Computed values

We ran PBEsol on HSE06 geometries on the model's 6 Ge atoms bonded to three Ge and one O in the Ge in a stack of GeO2 on Ge(001) (model 2) (remark: atoms' shifts narrowly missed their lab check; one small model of the interface) and found that its mean initial-state Ge 2p binding-energy shift (relative to the mean line inside the Ge) is 0.08 eV, its lowest initial-state Ge 2p binding-energy shift (relative to the mean line inside the Ge) is -0.10 eV and its highest initial-state Ge 2p binding-energy shift (relative to the mean line inside the Ge) is 0.17 eV.